Computed values

Compound, Functional, Valence offset (film less substrate) [eV], Conduction offset (film less substrate) [eV]
SnO (001) (P4/nmm)/BaSe (100) (Fm-3m), r²SCAN+rVV10 with HSE06 band edges, 0.667, -1.76
LaN (100) (Fm-3m)/CdCN2 (01-12) (R-3m), r²SCAN+rVV10 with HSE06 band edges, 1.45, -1.50